Computed values

| crystal | system | functional | remark | LDOS at EF (cation plane 1) [per eV per cation] | LDOS at EF (cation plane 2) [per eV per cation] | LDOS at EF (cation plane 3) [per eV per cation] | LDOS at EF (cation plane 4) [per eV per cation] | LDOS at EF (cation plane 5) [per eV per cation] | LDOS at EF (cation plane 6) [per eV per cation] |
|---|---|---|---|---|---|---|---|---|---|
| short-circuited WN/wz-Al0.86B0.14N/WN heterostructure (W-terminated electrodes, all layers (0001)-oriented) | 8 cation planes thick, ordered alloy with zigzag chains of the rarer cation, NiAs-type WN strained to fit the film, single domain, planes counted from the interface that the polarization points away from | r2SCAN+rVV10 | not checked against measurements; the electrode is strained by up to 5.5%; an interface reacted | 0.0071 | 0.00076 | 8.2e-05 | 1.5e-05 | 4.4e-05 | 0.00040 |
| a shorted capacitor of polar (Pca21) Hf0.5Zr0.5O2 (001) between Ti-ended TiN(111) electrodes | 8 cation planes thick, ordered alloy, rock-salt TiN strained to fit the film, abrupt single-domain model, polarization counted from cubic fluorite, polarized from bottom to top, with one added H atom between cation planes 6 and 7 from the bottom, one per 79 Å², neutral cell, planes counted from the interface that the polarization points away from | r2SCAN+rVV10 | not checked against measurements; the film became distorted at an interface | 0.23 | 0.014 | 0.0021 | 0.00057 | 0.0029 | 0.033 |
| tetragonal P4mm PbTiO3(001) ferroelectric capacitor with Cu(001) electrodes under short-circuit boundary conditions | 17-cation-plane film, TiO2-ended, fcc Cu epitaxially strained to the film, abrupt interfaces, one polar domain, plane numbering starting at the tail of the polarization | r2SCAN+rVV10 | not checked against measurements; the electrode is strained by up to 8.7% | 0.053 | 0.0094 | 0.0052 | 0.00032 | 0.00021 | 4.1e-05 |
| w-ZnO(0001) parallel-plate capacitor (WSi2(110) plates, shorted, V = 0) | 8 cation planes thick, tetragonal WSi2 strained to fit the film, abrupt single-domain model, planes counted from the interface that the polarization points away from | r2SCAN+rVV10 | not checked against measurements; the electrode is strained by up to 5.8% | 0.020 | 0.0067 | 0.0034 | 0.0017 | 0.00093 | 0.0015 |
| slab of hexagonal wurtzite Al0.67Sc0.33N(0001) in contact on both sides with the (0001) surface of short-circuited ruthenium electrodes | 8 cation planes thick, ordered alloy with zigzag chains of the rarer cation, hcp Ru strained to fit the film, abrupt single-domain model, with 1/3 N added for each outermost cation at its top interface, polarized toward the top interface, planes counted from the interface that the polarization points away from | r2SCAN+rVV10 | not checked against measurements | 0.025 | 0.0026 | 0.00032 | 5.6e-05 | 0.00011 | 0.00056 |